Within HSE06, Mg$_5$PbNb$_2$Ir$_8$ in Cmmm (middle dopant pair) (remark: doubtful: the average over energy may be far from the value at the Fermi level itself, and can even change the other way) is found to have an electronic DOS in a window of about ±0.4 eV centered on the Fermi energy of 0.252 states/eV per atom.
A Cu dopant on an Ir site (Cu$_{Ir}$) (site 3 of 3) in Ca$_2$Ir$_4$NiP$_3$ in P-4m2 (1 of 12 replaced) was studied in HSE06, where its electronic DOS in a window of about ±0.4 eV centered on the Fermi energy equals 0.346 states/eV per atom.